{"formula": "Al3InN4", "sg": "P-43m, #215", "case": "P-42m site ordering", "xc": "r2SCAN meta-GGA", "volume [Å³/atom]": 11.6}